Relaxed structures from a DFT study of N on O's site next to Y on Hf's site in HfZrO4 (Pc); polar orthorhombic phase, Hf and Zr in alternate (001) planes, on the O site with 2 Hf and 1 Zr at a mean 2.11 Å

They can include metastable forms, forms that only their symmetry keeps from distorting, and reference structures, such as a clean host or a free molecule. Many lattices were held, and may come from another functional. Learned potentials proposed many of the starting structures, and made any amorphous part.

A supercell with the defect (23 Hf, 1 N, 95 O, 1 Y and 24 Zr atoms, charge +3, net moment 1 μB), relaxed in HSE06:
144
Lattice="-5.2731 -10.1022 5.0861 -5.25 5.0511 -10.1482 5.2808 -5.0511 -10.1641" pbc="T T T"
Zr -0.213 -0.844 -17.925
N 0.645 -2.597 -16.786
O -1.439 -4.896 -16.489
O -1.417 -0.009 -16.477
O -3.219 -2.804 -16.011
Hf -2.449 -6.257 -15.221
Hf -2.614 -1.095 -15.132
Y 0.087 -4.01 -15.007
O -3.836 -5.246 -13.968
O -1.216 0.17 -13.964
O -3.847 -0.14 -13.916
O -1.288 -5.047 -13.827
O -1.716 -2.342 -13.722
O -4.436 -2.814 -13.509
O -4.564 -7.953 -13.444
O -1.909 -7.332 -13.446
O 0.838 -2.809 -13.322
Zr -2.78 -8.917 -12.677
Zr -5.415 -6.247 -12.688
Zr -2.763 -3.918 -12.694
Zr 2.518 -3.85 -12.65
Zr -0.131 -1.174 -12.671
Zr -0.138 -6.323 -12.607
Zr -2.762 1.239 -12.638
O -4.069 -10.246 -11.406
O -1.375 -9.893 -11.408
O -4.028 -5.235 -11.415
O 1.245 -5.245 -11.376
O -1.395 -4.878 -11.364
O 3.888 -4.895 -11.415
O -4.045 -0.217 -11.441
O -1.418 0.157 -11.403
O -3.341 -7.897 -10.861
O -6.005 -7.303 -10.894
O -3.35 -2.848 -10.941
O -5.988 -2.212 -10.897
O -0.74 -2.23 -10.929
O -0.712 -7.256 -10.831
O 1.941 -2.869 -10.819
O -3.382 2.173 -10.798
Hf -5.135 1.078 -10.271
Hf 0.243 -8.92 -10.152
Hf 2.803 -6.224 -10.157
Hf 0.185 -3.896 -10.157
Hf -2.447 -1.218 -10.163
Hf -2.356 -11.141 -10.085
Hf -5.059 -8.889 -10.089
Hf -2.447 -6.217 -10.115
Hf -5.065 -3.872 -10.148
O 3.976 -4.685 -8.953
O -3.809 -10.257 -8.872
O -1.167 -9.899 -8.893
O -3.824 -5.204 -8.882
O 1.438 -5.249 -8.853
O -6.449 -4.864 -8.894
O -1.189 -4.857 -8.863
O -3.803 -0.066 -8.947
O -1.127 0.124 -8.909
O -6.408 0.219 -8.872
O -1.878 -12.28 -8.399
O 0.76 -7.904 -8.367
O 0.704 -2.888 -8.35
O -4.526 -2.815 -8.38
O -4.549 -7.905 -8.34
O -7.19 -7.214 -8.34
O -1.918 -7.217 -8.322
O 3.475 -7.18 -8.309
O -7.162 -2.17 -8.35
O -1.922 -2.153 -8.345
O -4.474 2.217 -7.916
Zr -2.563 1.021 -7.697
Zr -0.122 -11.282 -7.608
Zr -2.768 -8.889 -7.57
Zr 2.499 -8.906 -7.631
Zr -5.407 -6.207 -7.605
Zr -0.149 -6.227 -7.603
Zr -8.025 -3.872 -7.632
Zr -2.778 -3.85 -7.587
Zr 2.419 -3.815 -7.597
Zr -5.387 -1.166 -7.561
Zr -0.095 -1.212 -7.592
O -3.908 -0.208 -6.369
O -4.038 -10.282 -6.321
O 1.227 -10.248 -6.347
O -1.402 -9.918 -6.342
O -9.275 -5.233 -6.346
O -4.045 -5.233 -6.331
O 1.169 -5.186 -6.298
O -6.655 -4.855 -6.333
O -1.421 -4.863 -6.316
O -1.345 0.18 -6.322
O -3.457 2.336 -5.983
O -0.727 -12.289 -5.828
O -3.353 -7.902 -5.79
O -6.011 -7.273 -5.832
O -0.693 -7.252 -5.798
O -3.355 -2.876 -5.758
O 1.894 -2.853 -5.782
O -8.622 -2.846 -5.826
O -5.964 -2.18 -5.776
O -0.729 -2.19 -5.799
Hf 0.206 -13.933 -5.154
Hf -2.45 -11.27 -5.062
Hf -5.059 -8.914 -5.074
Hf 0.193 -8.931 -5.086
Hf -7.692 -6.235 -5.089
Hf -2.447 -6.221 -5.074
Hf -5.091 -3.888 -5.056
Hf -2.458 -1.186 -5.05
Hf 0.13 -3.842 -5.038
O -3.814 -10.28 -3.805
O -1.172 -9.905 -3.822
O -9.149 -5.254 -3.84
O -3.842 -5.261 -3.815
O -6.487 -4.93 -3.806
O -1.211 -4.893 -3.801
O -1.2 0.178 -3.809
O -3.811 -0.242 -3.724
O -4.569 -7.936 -3.266
O -7.203 -7.295 -3.309
O -1.915 -7.256 -3.286
O -1.912 -2.211 -3.261
O -1.963 -12.227 -3.228
O -4.573 -2.926 -3.237
O 0.696 -2.876 -3.221
Zr -2.799 -3.891 -2.555
Zr -2.78 -8.931 -2.527
Zr -5.427 -6.256 -2.524
Zr -0.178 -6.284 -2.548
Zr -0.158 -1.177 -2.524
O -1.398 -9.929 -1.258
O -4.042 -5.251 -1.252
O -1.41 -4.877 -1.259
O -4.025 -10.287 -1.247
O -3.381 -7.897 -0.72
O -6.084 -7.282 -0.734
O -3.341 -2.853 -0.724
O -0.703 -2.186 -0.641
Hf -2.455 -11.27 0.002
Hf -5.079 -8.925 0.028
Hf -2.458 -6.256 0.021
O -3.839 -10.282 1.259
O -3.819 -5.231 1.267
O -4.55 -7.916 1.806
